Calculated properties

With r²SCAN, we obtain for F migration by the interstitial mechanism in TiSi2 (Cmcm) (at the highest saddle for diffusion in three dimensions, F next to 2 Si and 2 Ti) a closest F-Si contact of 1.90 Å, a closest F-Ti contact of 2.06 Å, a F offset from the nearest ideal Si position of 1.54 Å and a fluorine hopping distance of 2.27 Å.